| Compound | Symmetry | Case | Theory | Remark | Result |
|---|---|---|---|---|---|
| triclinic Fe3Pt2Ni2 | P-1 | - | HSE03 | doubtful: the cells may be in different spin or electronic states, so their differences needn't come from the stated change | density of states within about 0.4 eV of the Fermi energy 0.416 states/eV per atom; degree of spin polarisation around EF -47.95 %; largest local spin magnetic moment μ_spin 3.357 μB |
| Pt6AgSn | P4/mmm | neutral Pt-on-Sn antisite, 32-atom cell | HSE | - | density of states within about 0.4 eV of the Fermi energy 0.700 states/eV per atom |
| Pd7B3 | P63mc | neutral B interstitial, 40-atom cell | rMS-RPBEl | - | density of states within about 0.4 eV of the Fermi energy 0.334 states/eV per atom |
| Gd4PdGa12 | Im-3m | - | GGA-PBEsol | - | density of states within about 0.4 eV of the Fermi energy 0.361 states/eV per atom; largest local spin magnetic moment μ_spin 6.977 μB |
| cubic Ra2SrPtO6 | Fm-3m | lutetium incorporated on the radium sublattice, 1 out of 8 | r2SCAN+SOC | - | density of states within about 0.4 eV of the Fermi energy 0.531 states/eV per atom |
| NbVMo2Pt8 | Fmmm | - | r²SCAN | - | density of states within about 0.4 eV of the Fermi energy 0.602 states/eV per atom; energy relative to the composition-weighted average of NbMoPt4 and VMoPt4 in their Pmmm forms -1.545 meV atom⁻¹ |
| NiAs-type PtSn | P63/mmc | - | LDA | - | density of states within about 0.4 eV of the Fermi energy 0.362 states/eV per atom |
| cubic ScAgZn2 | Fm-3m | neutral silver vacancy, 32-atom supercell | r2SCAN-L | - | density of states within about 0.4 eV of the Fermi energy 0.455 states/eV per atom |
| orthorhombic Sr2Zn4Ga3Ge | C222 | - | r²SCAN | - | density of states within about 0.4 eV of the Fermi energy 0.337 states/eV per atom |
| α-Co | P63/mmc | substitutional titanium impurity, with 4.17% titanium | r²SCAN | doubtful | density of states within about 0.4 eV of the Fermi energy 0.848 states/eV per atom; degree of spin polarisation around EF -67.52 %; net spin magnetisation per cell 38.24 μB; largest local spin magnetic moment μ_spin 1.879 μB |
| tetragonal Zr2Pd2Ag2InAl | P-4m2 | lead incorporated on the indium sublattice, 1 out of 4 | r²SCAN | - | density of states within about 0.4 eV of the Fermi energy 0.361 states/eV per atom |
| monoclinic Ca2Cu3Ga2 | C2/m | zinc incorporated on the gallium sublattice, 1 out of 8 | HSE | - | density of states within about 0.4 eV of the Fermi energy 0.351 states/eV per atom |
| orthorhombic YbCu4Al8 | Immm | - | SCAN+rVV10 | - | density of states within about 0.4 eV of the Fermi energy 0.223 states/eV per atom |
| rhombohedral Ge6C | R3m | neutral carbon vacancy (site 1 of 2), 42-atom supercell | GFN1-xTB (tight binding) | - | density of states within about 0.4 eV of the Fermi energy 0.241 states/eV per atom |
| tetragonal Fe5Al | P4/mmm | zinc incorporated on the aluminum sublattice, 1 out of 4 | r²SCAN | - | density of states within about 0.4 eV of the Fermi energy 0.606 states/eV per atom; degree of spin polarisation around EF -49.95 %; net spin magnetisation per cell 51.46 μB; largest local spin magnetic moment μ_spin 2.871 μB |
| orthorhombic Ti4NiAgAl6 | Imm2 | neutral antisite nickel on the aluminum sublattice (site 4 of 6), 24-atom supercell | GGA-PBEsol | - | density of states within about 0.4 eV of the Fermi energy 0.747 states/eV per atom |
| half-Heusler MgNiSb | F-43m | Cd substituting for Mg, 12.5% Cd | r²SCAN | - | density of states within about 0.4 eV of the Fermi energy 0.459 states/eV per atom |
| tetragonal Pt6AuSn | P4/mmm | copper incorporated on the gold sublattice, 1 out of 4 | r²SCAN | - | density of states within about 0.4 eV of the Fermi energy 0.839 states/eV per atom |
| trigonal Au3Ag7Sn | P3m1 | - | r2SCAN+SOC | - | density of states within about 0.4 eV of the Fermi energy 0.281 states/eV per atom |
| L12 MnNi3 | - | yttrium incorporated on the manganese sublattice, 1 out of 8 | GGA-PBEsol | - | density of states within about 0.4 eV of the Fermi energy 1.127 states/eV per atom; degree of spin polarisation around EF 13.58 %; net spin magnetisation per cell 32.37 μB; largest local spin magnetic moment μ_spin 3.134 μB |
| monoclinic Sr3LiIn2 | P2/m | - | HSE03 | - | density of states within about 0.4 eV of the Fermi energy 0.658 states/eV per atom |
| trigonal Ti2Mo2S7Te | P3m1 | - | r²SCAN | - | density of states within about 0.4 eV of the Fermi energy 0.300 states/eV per atom; degree of spin polarisation around EF 25.29 %; largest local spin magnetic moment μ_spin 0.491 μB |
| tetragonal MgV2O4 | I41/amd | niobium incorporated on the magnesium sublattice, 1 out of 4 | r²SCAN | not the ground state; doubtful: the cell's symmetry or starting geometry may have kept it from a lower structure | density of states within about 0.4 eV of the Fermi energy 0.450 states/eV per atom |
| MgNiIn5 | P4/mmm | - | LDA | - | density of states within about 0.4 eV of the Fermi energy 0.436 states/eV per atom |